We ran transition-state theory on rev-vdW-DF2//r2SCAN+rVV10 (no better than guessing on published processes) on the initial uptake of tricarbonyl(trimethylenemethane)ruthenium after the inhibitor aniline (100 Pa; a full layer wherever it stays) on clean TiN(100) versus amorphous SiO2 with a surface OH density of 4.1 per nm² (10 Pa precursor partial pressure) (remark: this method missed its lab check on sticking probabilities; first steps on ideal surfaces, not a film's selectivity; one patch of a glass that a learned potential made; the limits are for a further step that takes 1 s or no time; the reference surface relaxed to a lower form; the slab has a lower form; this approach missed its lab check on selectivity; uptake on TiN(100) is rough) and found that its lower limit of log10 of the uptake rate on TiN(100) over that on SiO2 (250 °C) is -43.4, its lower limit of log10 of the uptake rate on TiN(100) over that on SiO2 (350 °C) is -36.6, its upper limit of log10 of the uptake rate on TiN(100) over that on SiO2 (250 °C) is -41.1 and its upper limit of log10 of the uptake rate on TiN(100) over that on SiO2 (350 °C) is -32.6.

We ran r2SCAN+rVV10 on the reaction SiH2Cl* → SiH2* + Cl* (decomposition of an adsorbed fragment; the group's Cl moves to a surface Ge atom that is three or more bonds from its site, and its Si atom bonds to a surface Ge atom that is two bonds from its site) at the two atoms of one dimer (Ge-SiH2Cl and Ge-Cl) on otherwise adsorbate-free Ge(001)-(2×1) (surface cell area 2.56 nm²) (remark: not checked against measurements; a state with two lone dangling bonds may have a lower, spin-polarized form; other bonds change too) and found that its reaction energy is 0.45 eV.

We ran r2SCAN+rVV10 on a 3-atom In cluster on the bare ZrN(100) surface (lowest-energy structure found, unreacted with the surface) (remark: this method missed its lab check) and found that its binding energy per atom against isolated adatoms (positive if bound) is 0.25 eV, its energy to detach one atom as an isolated adatom is 0.23 eV and its binding energy per atom against free atoms (positive if bound) is 2.84 eV.

When a Ga atom (neighbours O at 1.82, 1.83, 1.87 and 1.90 Å; nearest metal Zn at 3.03 Å; 4.18 Å from the defect) at interstitial H (charge 0; as H on metal; nearest metals Zn at 1.7 Å, Ga at 1.9 Å, Ga at 2.7 Å, Zn at 2.9 Å and Ga at 2.9 Å) in amorphous Ga-Zn oxide (Ga:Zn = 1:2) is calculated with DFT-r2SCAN (remark: a learned potential made the glass; the structure isn't a minimum in HSE06; this form is never the stable one in HSE06), the net s spin on the atom (in its PAW sphere) is 0.001 electrons, the net p spin on the atom (in its PAW sphere) is 0.004 electrons and the net d spin on the atom (in its PAW sphere) is 0.002 electrons.

When interstitial F in zinc-blende CdS (space group F-43m) is calculated with DFT-r2SCAN, the distance from the F atom to its nearest neighbour, S (charge +1) is 1.70 Å.

We ran PBE0-D3(BJ)//ωB97X-D3(BJ) on the gas-phase EI fragmentation GaH3(C2H4) + e⁻ → [GaH2(C2H4)]⁺ + H + 2e⁻ (remark: not checked against measurements) and found that its thermochemical threshold energy at 0 K is 9.41 eV.

When a Si atom (in C7H18NSi, which has no bond to the surface; bonded to N and 3 C) of reacted trimethyl(pyrrolidino)silane (turned into C7H18NSi (with H from the slab, with no bond to the surface)) on (111) surface of TiN with a full oxygen overlayer where the next nitrogen layer would lie and hydrogen on every third oxygen atom (at a coverage of 1.08/nm²) is calculated with r2SCAN on r2SCAN+rVV10 geometries (remark: an idealized termination; other products may be lower), the Bader charge of Si (ground state) is 2.84 e.

When gaseous MoMeF2 (name: difluoro(methyl)molybdenum) is calculated with ωB97M-V//ωB97X-D3(BJ), the Mo 4d share of the extra electron's orbital in the relaxed anion is 72 %, the F 2p share of the extra electron's orbital in the relaxed anion is 12 %, the Mo 5s share of the extra electron's orbital in the relaxed anion is 9 %, the share of the extra electron's orbital in the relaxed anion that lies outside the free atoms' occupied shells is 4 % and the root-mean-square radius of the extra electron's orbital in the relaxed anion is 1.4 Å.

We ran RPBE on a near-interface Si dangling bond with two Si and one Ge back-bonds in the HfO2/SiO2/Si-strained Si0.75Ge0.25(001) stack (0.4 Å into the Si0.75Ge0.25 from interface 1, the upper (001) face of Si0.75Ge0.25 against SiO2, total charge 0, reaction: Si-H → bare Si + H in a nearby bond) (remark: one path at one site in one model; the products have a lower arrangement; the same calculation in HSE06 missed its lab check) and found that its reverse barrier is 0.46 eV and its reaction energy (final less initial state) is 1.82 eV.

We ran scalar-relativistic LDA on an isolated neutral Ti–Te atom pair (head-on approach along the lowest potential curve found, at the stated c.m. energy) (remark: not checked against measurements) and found that its distance of closest approach (at 1000 eV) is 0.609 Å and its distance of closest approach (at 3000 eV) is 0.4245 Å.

When Cl on O's site in amorphous Ga2O3 (mean over sites, Fermi level at the conduction band minimum, against ½Cl2 and ½O2) is calculated with HSE06 (relaxed in HSE06) (remark: a learned potential made the glass; not checked against measurements), the formation energy (charge +1) is 3.66 eV and the formation energy (charge -1) is 3.49 eV.

When the gas-phase reaction GaH2(OH) → GaH + H2O is calculated with CCSD(T)//PBE0-D3(BJ) (remark: not checked against measurements), the reaction enthalpy at 298 K is 121.3 kJ/mol.

We ran LAK on r2SCAN geometries on an In atom (neighbours O at 2.10, 2.15, 2.16, 2.24, 2.25 and 2.61 Å; nearest metal Zn at 3.07 Å; 4.89 Å from the defect) at an O vacancy (charge +1; the missing O was bonded to 1 In and 2 Zn; nearest metals In at 1.4 Å, Zn at 2.5 Å, Zn at 2.8 Å, In at 3.0 Å and Zn at 3.2 Å) in amorphous mixed oxide of indium, gallium and zinc in the atomic proportions 2:1:3 (remark: not checked against measurements; a learned potential made the glass; the isotropic part lacks core polarization; this form is never the stable one in HSE06) and found that its isotropic ¹¹⁵In hyperfine coupling is 42.5 MHz, its principal ¹¹⁵In hyperfine value (smallest in size) is 41.3 MHz, its principal ¹¹⁵In hyperfine value (middle in size) is 41.5 MHz and its principal ¹¹⁵In hyperfine value (largest in size) is 44.6 MHz.

We ran r2SCAN on HSE06 geometries on sulfur substituting for oxygen (SO) in indium gallium zinc oxide InGaZnO4 (space group P2/m) (Ga and Zn ordered in rows, charge +1, spin 1/2, on the O site with 2 Ga and 2 Zn at a mean 2.03 Å, about Cs symmetry, nucleus: O with 2 Ga at 1.89 Å and 1 Zn at 2.02 Å, 2.92 Å from the atom with the most spin) (remark: this charge is never the stable one; in a test radical the isotropic part was over 25% off the all-electron value) and found that its isotropic ¹⁷O hyperfine coupling a is -15.3 MHz and its axial ¹⁷O hyperfine coupling b (A∥ = a + 2b) is -6.44 MHz.

We ran rev-vdW-DF2 on the elementary step cyclo[CCCH2CCHCHCHCH]* → cyclo[CCCH2CCCHCHCH]* + H* on the Al/Ir-terminated IrAl(110) surface and found that its C-H distance in the transition state (breaking bond) is 1.55 Å, its magnitude of the transition state's imaginary frequency (rigid slab) is 858 cm-1, its net Bader charge on the adsorbate in the transition state is -1.03 e and its zero-point correction to the forward barrier is -0.16 eV.

When an O atom (bonded to 1 In, 1 Ga and 1 Zn; 1.53 Å from the defect) at an O vacancy (charge +2; the missing O was bonded to 1 In and 3 Zn; nearest metals Zn at 2.2 Å, In at 2.4 Å, Zn at 2.8 Å, Ga at 3.0 Å and Zn at 3.0 Å) in amorphous In-Ga-Zn oxide (In:Ga:Zn = 1:3:6) is calculated with HSE06 on r2SCAN geometries (remark: such values missed their lab check; a learned potential made the glass), the quadrupole coupling C_Q of ¹⁷O is 4.94 MHz.